At the MS-B86bl level, Ti₃Nb₃Ge₂Si [P31m] shows a density of states within about 0.4 eV of the Fermi level of 0.762 states/eV per atom. According to DFT (PBEsol), ZrNbVN [P4mm] has a density of states within about 0.4 eV of the Fermi level of 0.817 states/eV per atom.